{"compound": "hexagonal GaInO3", "space_group": "P63/mmc", "system": "N dopant on an O site (3-fold site), site fraction 1/18", "method": "DFT-PBEsol", "total magnetic moment per cell [μB]": 1, "largest local magnetic moment (spin contribution) [μB]": 0.300}
{"compound": "hexagonal NbTe4W", "space_group": "P-6m2", "system": "neutral Te vacancy (next to 3 W), periodic cell with 24 atoms", "method": "DFT (LDA)", "remark": "doubtful", "D(E) averaged from about 0.4 eV below to about 0.4 eV above EF [states/eV per atom]": 0.566}
{"compound": "rhombohedral CHfN3Zr3", "space_group": "R3m", "system": "Sc dopant on a Zr site (site 2 of 3), site fraction 1/12", "method": "DFT-PBE", "lattice constant a [angstrom]": 3.259, "unit cell dimension c [angstrom]": 31.94, "average distance from the impurity site to the 6 nearest atoms [angstrom]": 2.330, "atomic volume change ΔΩ/Ω0 [%]": -0.257}
{"compound": "tetragonal HfO8Zr3", "space_group": "I-42m", "system": "neutral Zr vacancy (site 2 of 2), periodic cell with 24 atoms", "method": "DFT-PBE", "total magnetic moment per cell [μB]": 3.999, "largest local magnetic moment (spin contribution) [μB]": 0.576}
{"compound": "Ga4SSeTe2", "system": "two-dimensional structure", "method": "DFT-PBEsol", "remark": "doubtful", "E_vac − E_CBM [eV]": 4.09}
{"compound": "tetragonal LiFeAs (lithium iron arsenide)", "space_group": "P4/nmm", "system": "Ga dopant on a Li site, 12.5% Ga doping", "method": "DFT-PBEsol", "D(E) averaged from about 0.4 eV below to about 0.4 eV above EF [states/eV per atom]": 0.583, "spin polarization near the Fermi level [%]": -18.36, "total magnetic moment per cell [μB]": 1.87, "largest local magnetic moment (spin contribution) [μB]": 0.532}
{"compound": "γ-GaSe", "space_group": "R3m", "system": "neutral Ga vacancy (site 1 of 2), under +2% of biaxial strain in the (0001) plane, 64-atom cell, Se-rich", "method": "PET-MAD-S 1.6 (machine-learned potential)", "remark": "doubtful: it includes the strain energy of another functional's geometry", "defect formation enthalpy ΔHf [eV]": 1.22}
{"compound": "orthorhombic NbPSe (100)", "space_group": "Immm", "system": "d_slab = 8.6 Å", "method": "DFT-PBE", "computed energy gap [eV]": 0.00}
{"compound": "trigonal HfPtSe4", "space_group": "P-3m1", "system": "neutral Cu interstitial, periodic cell with 24 atoms", "method": "rev-vdW-DF2", "remark": "doubtful", "D(E) averaged from about 0.4 eV below to about 0.4 eV above EF [states/eV per atom]": 0.188}
{"compound": "monoclinic Ni3Pt2 (001)", "space_group": "C2/m", "system": "d_slab = 4.2 Å", "method": "vdW-DF-cx", "work function [eV]": 4.62}
{"compound": "Ga2In4S3Se3", "system": "two-dimensional structure", "method": "PBE+D3", "remark": "doubtful: it includes the strain energy of another functional's geometry", "ΔE_mix vs. isostructural 2D In2GaSe3 and 2D In2GaS3 [meV/atom]": 5.184}
{"compound": "cubic CaNa3Se4Y", "space_group": "P-43m", "system": "neutral Ca-on-Y antisite defect, 36 atoms per supercell, pure elements as reference", "method": "DFT-PBEsol", "remark": "doubtful: it includes the strain energy of another functional's geometry", "defect formation enthalpy ΔHf [eV]": 1.55}
{"compound": "2H-LiNbS2", "system": "neutral Nb vacancy, periodic cell with 32 atoms", "method": "WC", "remark": "doubtful", "total magnetic moment per cell [μB]": 0.003, "largest local magnetic moment (spin contribution) [μB]": 0.001}
{"compound": "tetragonal AsIn5P4 (100)", "space_group": "I-4m2", "system": "d_slab = 4.2 Å", "method": "DFT-PBE", "E_vac − E_CBM [eV]": 3.58}
{"compound": "zinc blende GeSi (110)", "space_group": "F-43m", "system": "slab thickness 4.0 Å, H-passivated", "method": "optB86b-vdW", "E_vac − E_CBM [eV]": 2.99}
{"compound": "rhombohedral STeZn2", "space_group": "R3m", "system": "Cl dopant on a S site, site fraction 1/7", "method": "DFT-PBE", "lattice constant a [angstrom]": 4.184, "unit cell dimension c [angstrom]": 20.09, "average distance from the impurity site to the 4 nearest atoms [angstrom]": 2.785, "atomic volume change ΔΩ/Ω0 [%]": 3.226}